Simulation summary

non-SCC DFTB (tight binding) run on stishovite (silica) in P42/mnm, (110) slab, 9.0 Å thick film finished: specific surface energy = 0.7 J m-2; vs experimental value: SiO2 (phase not stated): mean surface energy = 0.287 J/m² (surface free energy in vacuo)
PBEsol run on ScAlN2 in P3m1, neutral N interstitial, 36-atom cell finished: M_tot per cell = 1 Bohr magnetons, maximum spin magnetic moment on a single atom = 0.187 Bohr magnetons
PET-OMAD-S (machine-learned potential) run on Pd1 Si2 Ti1 in P21/m (remark: doubtful: it relaxed to a cell whose proportions differ from the given one's by over 8%; without LO-TO splitting) finished: top zone-centre optical mode = 432 cm-1
HSE06 run on Bi2 Se1 Te2 in R3m, 2D sheet, 2 monolayers finished: calculated Eg^dir = 0.919 eV; vs experimental value: bulk Bi2 Se1 Te2 (R-3m): band gap = 0.3 eV
r²SCAN run on Ge1 Pb2 Se4 Sn1 in P4/mmm finished: formation energy = -0.4 eV per atom
SevenNet-0 (machine-learned potential) run on Pt2STe3 in P3m1 (remark: doubtful: it includes the strain energy of another functional's geometry) finished: formation energy = -0.3 eV per atom
PBE run on Al3 Co1 (111) surface in Pm-3m, 10.8 Å thick film finished: density of states within about 0.2 eV of the Fermi energy = 0.464 states/eV per atom
mBJ run on ordered WS0.5Se1.5 in Pmn21, Sb_Se (site 1 of 3), 8.33% Sb substitution finished: calculated widest DOS gap near the Fermi level EF = 0.887 eV, calculated E_LUMO − E_HOMO = 0.000 eV
r2SCAN+D3(BJ)-ATM run on Cl6 Lu1 Y1 in C2, 2D sheet, 4 monolayers finished: electron affinity = 3.2 eV
PBEsol run on Al1 Cu2 In1 O4 (010) surface in C2/m, 7.6 Å thick film finished: nearest-neighbor distance averaged over all atoms = 1.865 Å, film thickness (nucleus to nucleus) = 6.368 Å, smallest interatomic separation = 1.761 Å
LDA run on Ga8 S2 Se3 Te3 in Pm finished: hole eff. mass (directional harmonic avg.) = 0.251 mₑ
LDA run on Mo4 Nb3 (001) surface in C2/m, 7.1 Å thick film finished: workfunction = 3.4 eV
HSEsol run on InSbSTe2 in R3m, sheet, 1 layer finished: calculated bandgap = 0.6 eV
PBEsol run on Ru2 Ta1 Ti1 in P4/mmm finished: C13 = 220.7 GPa, C33 = 325.4 GPa, C44 = 94.82 GPa
PBE run on vacancy-ordered double perovskite cesium hexachloroplumbate(IV) in Fm-3m, (110) slab, 15.3 Å thick film finished: nearest-neighbor distance averaged over all atoms = 2.819 Å, film thickness (nucleus to nucleus) = 14.97 Å, smallest interatomic separation = 2.541 Å
LDA run on TaSnSe4 in P2/m, sheet, 2 layers finished: density of states within about 0.2 eV of the Fermi energy = 0.412 states/eV per atom